Calculated properties

## PdAl3 [P63/mmc]
DFT (PBEsol) results
density: 4.87 g/cm³
energy above competing phases: 168 meV/atom
states at Fermi level: 0.66 per eV per atom
lab value: PdAl3 (phase not stated): density 4.583 g/cm³ (X-ray)

## NaAg2Y3F12 [P3]
r2SCAN meta-GGA results
density: 5.40 g/cm³
energy above competing phases: 7 meV/atom
cohesive energy: 5.22 eV/atom

## Zr5HgC4 [P-3m1]
r2SCAN meta-GGA results
density: 7.71 g/cm³
energy above competing phases: 38 meV/atom
cohesive energy: 6.80 eV/atom
states at Fermi level: 0.29 per eV per atom

## NiN2 [Pnnm]
r2SCAN meta-GGA results
density: 5.96 g/cm³
cohesive energy: 4.59 eV/atom
states at Fermi level: 0.19 per eV per atom

## Na3Dy4Cu24NiO32 [R-3, rhombohedral]
r2SCAN+U results
density: 6.90 g/cm³
energy above competing phases: 46 meV/atom
states at Fermi level: 0.15 per eV per atom

## NaLiAl3SbTe4 [Amm2, orthorhombic]
r2SCAN+rVV10 results
density: 4.11 g/cm³
cohesive energy: 3.35 eV/atom

## Li2Cu2SiTe3Se [Pnma, orthorhombic]
r2SCAN meta-GGA results
density: 4.93 g/cm³
energy above competing phases: 54 meV/atom
cohesive energy: 3.29 eV/atom

## copper telluride (Cu3Te4) [P-42m, tetragonal]
r2SCAN+rVV10 results
density: 6.71 g/cm³
energy above competing phases: 78 meV/atom
cohesive energy: 3.18 eV/atom
states at Fermi level: 0.38 per eV per atom